Computed values

Task: estimate the ωB97X-D3(BJ) result for the isolated-molecule (gas-phase) reaction Sb(N(CH3)2)3 + CH3OH → Sb(N(CH3)2)2(CH3O) + HN(CH3)2.
Answer: r_Sb–O (new bond in product 1) 1.96 Å, Mayer bond order (MBO) of the newly formed Sb–O bond in the first product 0.87, Hirshfeld atomic charge of antimony in product 1 0.50 e, r(H–N) for the bond formed in the second product 1.01 Å and Mayer's bond order for the new hydrogen-nitrogen bond in the second-listed product 0.98